DFT results

monoclinic HfO2 (space group P21/c), La on Hf's site next to Sc on Hf's site, charge -1, spin 1/2, about C1 symmetry, nucleus: Hf with 7 O at 2.01 to 2.32 Å, 2.07 Å from the atom with the most spin by r²SCAN on HSE06 geometries (remark: this charge is never the stable one; the isotropic part lacks core polarization) -> isotropic hyperfine coupling constant of ¹⁷⁷Hf -20.8 MHz, ¹⁷⁷Hf dipolar HFC A_dip (A∥ = A_iso + 2A_dip) -0.79 MHz
ZrHfO₄ (space group Pc), Oᵢ-Si_Hf, polar orthorhombic phase, Hf and Zr in alternate (001) planes, charge +1, spin 1/2, about C1 symmetry, nucleus: Hf with 7 O at 2.02 to 2.28 Å, 3.1 Å from the atom with the most spin by DD-PBE0 on HSE06 geometries (remark: this charge is never the stable one; the isotropic part lacks core polarization) -> isotropic hyperfine coupling constant of ¹⁷⁷Hf 13.0 MHz, ¹⁷⁷Hf dipolar HFC A_dip (A∥ = A_iso + 2A_dip) 4.64 MHz
zircon-type HfSiO₄, Hᵢ-Y_Hf, charge -1, spin 1/2, about C1 symmetry, nucleus: Hf with 8 O at 2.09 to 2.33 Å, 4.07 Å from the atom with the most spin by DD-PBE0 on HSE06 geometries (remark: this charge is never the stable one; the isotropic part lacks core polarization) -> isotropic hyperfine coupling constant of ¹⁷⁷Hf 19.4 MHz, ¹⁷⁷Hf dipolar HFC A_dip (A∥ = A_iso + 2A_dip) 1.53 MHz